First-principles data

r2SCAN molecular dynamics run on (110) surface of copper, initially bare, with 2.8 nitrogen atoms added per square nanometer, recoil ejection of N from the surface, outward normal impulse on the nitrogen atom, bound to the surface via 4 copper neighbors and recessed 0.02 Å from the highest atom, recoil energy 5.247 eV, one trajectory in a 0.72 nm² cell at 0 K finished: rise of the N (at 6.47 fs) = 0.54 Å, rise of the N (at 13.75 fs) = 1.07 Å, rise of the N (at 21.32 fs) = 1.51 Å, rise of the N (at 34.54 fs) = 2.03 Å, rise of the N (at 51.32 fs) = 2.50 Å, rise of the N (at 76.58 fs) = 3.02 Å
rev-vdW-DF2 run on MgCp2 adsorbed on bare θ-TaN(0001), ending in Ta, not dissociated, surface concentration 1.12E14 cm-2 (remark: the same calculation in r2SCAN+rVV10 missed its lab check; partly dissociated, with a bond stretched by over 18%; the surface is metastable, as it has a lower form; at best metastable, as a reacted form is lower in r2SCAN+rVV10) finished: adsorption energy (negative if bound) = -4.50 eV
optB86b-vdW run on single-layer ZrS2 stacked on polar single-layer CuGaP2Se6, commensurate √3×√3/1×1 stack, 30° relative rotation, matching strain applied to the polar layer, its dipole moment directed towards ZrS2, which faces its copper side (remark: not checked against measurements) finished: valence band offset (ZrS2's edge minus the polar layer's) = -0.887 eV, valence band edge of ZrS2 relative to the vacuum below the polar layer = -6.686 eV, conduction band offset (ZrS2's edge minus the polar layer's) = -0.673 eV, conduction band edge of ZrS2 relative to the vacuum below the polar layer = -5.563 eV
rev-vdW-DF2 with HSE06 band edges run on cubic InAs (space group #216), Co at an interstitial site (Co_i), atoms exchanged with reservoirs of the pure elements (remark: a lower state may be missing; not checked against measurements) finished: formation energy with Fermi level in mid gap = 1.87 eV, most stable charge with Fermi level in mid gap = 2 e
LAK on r2SCAN geometries run on amorphous gallium-zinc oxide (5:1 Ga:Zn), Zn atom (bonded to 4 O; 2.65 Å from the defect) at an O vacancy holding one H (charge -1; as H on metal; the missing O was bonded to 3 Ga; nearest metals Ga at 1.9 Å, Ga at 2.0 Å, Ga at 2.5 Å, Ga at 2.9 Å and Zn at 3.0 Å) (remark: such values missed their lab check; a learned potential made the glass; metals trap two of the electrons; includes a lasting rearrangement of the glass) finished: quadrupole coupling C_Q of ⁶⁷Zn = -19.1 MHz
r2SCAN+rVV10 run on hydrogen-covered 2×1 silicon (001) surface, band of the Si-H stretch of SiH2 bonded to two Si (the lower in wavenumber of 2 such; one mode per cell) at the reacting site before the step H* + H* → H2(g) (with both atoms from the first of two neighbouring top atoms that aren't dimerised (SiH-H and GeH-H); each site atom also has an outer H), slab model with a cell area of 2.4 nm² (remark: not checked against measurements) finished: infrared intensity (per cell, field normal to the surface) = 4.3 km/mol
r²SCAN run on amorphous Ga-Zn oxide (Ga:Zn = 1:5), O atom (bonded to 4 Zn; to 5 Zn without the defect; 1.77 Å from the defect) at interstitial H (charge +1; as a hydroxyl; nearest metals Zn at 2.5 Å, Zn at 2.5 Å, Zn at 2.6 Å, Zn at 2.8 Å and Zn at 2.9 Å) (remark: such values missed their lab check; a learned potential made the glass; includes a lasting rearrangement of the glass; the sign means little, as η is near 1) finished: quadrupole coupling C_Q of ¹⁷O = 3.58 MHz, field-gradient asymmetry η = 0.98
rev-vdW-DF2 run on step in which adsorbed NH3 and adsorbed F react to give adsorbed NH2 and adsorbed HF on Si/Ti-terminated Ti5Si3(0001) (remark: the program warned about an electronic state) finished: N-H distance in the transition state (breaking bond) = 2.29 Å, H-F distance in the transition state (forming bond) = 0.95 Å, magnitude of the transition state's imaginary frequency (rigid slab) = 375 cm-1, net Bader charge on the adsorbate in the transition state = -0.73 e, zero-point correction to the forward barrier = -0.14 eV